Simulation summary

At the HSE03 level, orthorhombic CHN shows a CBM effective mass of 0.94 m0.
According to HSE06, K2Na2PoS (P4/nmm) has a CBM effective mass of 0.23 m0.
At the HSE06+D3 level, HfS₃ (P2₁/m) (uniaxial strain ε = +3% along [100]) shows a CBM effective mass of 0.58 m0.
At the r2SCAN level, Sc₂Se₃ (Fddd) (uniaxial strain ε = +3% along [001]) (remark: doubtful) shows a CBM effective mass of 0.46 m0.
According to r2SCAN, Ca2MnS3 (P-3m1) (remark: not the ground state) has a CBM effective mass of 0.49 m0.
According to PBEsol, CsCaBiBr6 (P-31c) has a CBM effective mass of 2.17 m0.
At the r2SCAN level, LuOF (R-3m) (on the lattice of TbOF) shows a CBM effective mass of 0.41 m0.
At the mTASK level, InB₃N₄ (Amm2) (+0.75% equibiaxial strain in (010)) shows a CBM effective mass of 0.39 m0.
At the PBEsol level, Ba₂Au₂Te₂Se (C2/m) shows a CBM effective mass of 0.24 m0.
At the PBEsol level, BaSe₂Mo₂O₁₁ (Cmc2₁) (+1.5% equibiaxial strain in (010)) shows a CBM effective mass of 2.11 m0.
At the PBEsol level, CsPbInBr₅Cl (P1) (under an applied pressure of 3 GPa) (remark: doubtful) shows a CBM effective mass of 0.64 m0.
According to r2SCAN+D3(BJ), CTe2 (Pbcn) (remark: doubtful) has a CBM effective mass of 0.70 m0.
According to PBEsol, calcite-type FeBO3 (R-3c) (-2% uniaxial strain along [0001]) (remark: doubtful) has a CBM effective mass of 1.72 m0.
At the r2SCAN+D3(BJ) level, CH₂ClI (Pna2₁) (under an applied pressure of 4 GPa) shows a CBM effective mass of 1.12 m0.
According to r2SCAN+rVV10, Ga4AlP2As3 (Imm2) has a CBM effective mass of 0.35 m0.
According to r2SCAN, anticotunnite Li₂O (uniaxial strain ε = -0.75% along [001]) (remark: doubtful: the differences between the cells may be largely numerical noise or rounding) has a CBM effective mass of 0.83 m0.